First-principles data

| Formula | Space group | Method | Width of hyperbolic range [eV] | Mean interband ε2 from 800 to 2500 nm |
|---|---|---|---|---|
| orthorhombic La₃Pd₄Sn₄ | Immm, No. 71 | r²SCAN | 0.00 | 34 |
| LaPdCuAl | R3m | r²SCAN | 0.00 | 29 |
| tetragonal LaNi₂GaAs | P4/nmm, No. 129 | r²SCAN | 0.00 | 28 |
| tetragonal LaNiGe | I4₁md, No. 109 | r²SCAN | 0.00 | 37 |
| tetragonal SrCuAl₃ | I4mm, No. 107 | r²SCAN | 0.00 | 24 |
| rhombohedral Sr₄Zn₃ | R3̄m, No. 166 | r²SCAN | 0.00 | 40 |
| monoclinic YNi₃CuAl | P2/m, No. 10 | r²SCAN | 0.00 | 42 |
| Zr3N | Cmme | r²SCAN | 0.00 | 42 |
| tetragonal La₂CuGa | P4/mmm, No. 123 | r²SCAN | 0.00 | 36 |
| La3Pd2Al7 | R-3m | r²SCAN | 0.00 | 36 |
| tetragonal YPt₂ZnGa | I4̄m2, No. 119 | r²SCAN | 0.00 | 39 |
| tetragonal Zr₂MoNi | P4/mmm, No. 123 | r²SCAN | 0.00 | 50 |
| tetragonal La₂Au₄Ga₃Al | P4̄m2, No. 115 | r²SCAN | 0.00 | 30 |
| orthorhombic Pd₅AgAu₆ | Cmmm, No. 65 | r²SCAN | 0.00 | 24 |
| monoclinic Sc₄RhPt₅ | C2/m, No. 12 | r²SCAN | 0.00 | 47 |
| monoclinic NiCu₄Zn | C2/m, No. 12 | r²SCAN | 0.00 | 21 |
| LaPdPtGa | P-3m1 | r²SCAN | 0.00 | 33 |
| orthorhombic NbVAs | Pnma, No. 62 | r²SCAN | 0.00 | 46 |
| Ba2Cu3ZnGe4 | P-4m2 | r²SCAN | 0.00 | 25 |
| tetragonal Mg₂Rh₅ZnB₂ | P4/mbm, No. 127 | r²SCAN | 0.00 | 28 |
| tetragonal Mg₄In₃ | I4/mmm, No. 139 | r²SCAN | 0.00 | 61 |
| Sr2PtIn | Amm2 | r²SCAN | 0.00 | 27 |
| orthorhombic Ta₂AuZn | Cmm2, No. 35 | r²SCAN | 0.00 | 43 |
| rhombohedral Fe₅Co₃ | R3̄m, No. 166 | r²SCAN | 0.00 | 27 |